Calculations on Zr<sub>4</sub>Ta<sub>2</sub>C<sub>5</sub> (R-3m) with r2SCAN yield a G of 172 GPa and a Young's modulus E of 416 GPa. Calculations on Lu<sub>3</sub>NiRh<sub>2</sub> (P4/mmm) with r2SCAN yield a bulk elastic modulus of 123 GPa. With r²SCAN+rVV10, we obtain for In<sub>2</sub>SnTe (Cmcm) a mass density of 6.82 g/cm^3, a formation energy with respect to competing phases of 106 meV per atom, an E<sub>coh</sub> of 2.93 eV atom⁻¹ and a DOS at E<sub>F</sub> of 0.33 per eV per atom. With LDA, we obtain for Ta2AlC (P63/mmc) a formation energy of -0.58 eV atom⁻¹. With r2SCAN, we obtain for the (210) surface of AgCd (Pm-3m) a workfunction of 4.08 eV. With the study of a defect (r²SCAN, against HSE06's band edges), we obtain for the point defect Ag<sub>In</sub> in ZnIn<sub>2</sub>SnO<sub>6</sub> (R3) a ΔE<sub>f</sub> of the defect at midgap under optimal growth conditions for its formation of 2.22 eV. Calculations on Na<sub>2</sub>SnSe<sub>3</sub> (Cc) with r²SCAN+rVV10 yield a G of 6 GPa and a Young's modulus E of 17 GPa. Calculations on the (02-21) surface of PrAuGa<sub>2</sub> (R-3m) with r2SCAN yield a r²SCAN adsorption energy E<sub>ads</sub> of molecularly adsorbed CH<sub>4</sub> of -0.29 eV. Calculations on In5As3S3 (Cm) with DD-r²SCANH with spin-orbit coupling yield a calculated band gap E<sub>g</sub> of 1.67 eV. Calculations on Ni5Zn2Si (I4/mmm) with r2SCAN yield an average volume per atom of 11.0 Å^3/atom. Calculations on Bi<sub>5</sub>Al<sub>3</sub>Br<sub>12</sub> (R-3c) with r2SCAN yield a magnetic moment of 0.00 μB per atom. Calculations on LiMoO<sub>2</sub>(AsO<sub>4</sub>) (Pna2<sub>1</sub>) with HSE06 yield a calculated direct band gap of 4.13 eV. With r2SCAN, we obtain for YTa<sub>2</sub>N<sub>4</sub> (Pnma) a G of 141 GPa and a Young's modulus E of 355 GPa. With r2SCAN, we obtain for Al in dilute solid solution in D03 Ta<sub>3</sub>W an Al solution energy E<sub>sol</sub> of -0.52 eV, a solution energy of Al referenced to its chemical potential at saturation of 0.39 eV and an Al impurity relaxation volume Ω<sub>rel</sub> of -2.1 Å3. With r²SCAN+rVV10, we obtain for LiHfNi<sub>4</sub> (F-43m) an average volume per atom of 12.3 Å^3/atom. Calculations on CaMnFeGe2 (P4/nmm) with r2SCAN yield a bulk elastic modulus of 75 GPa.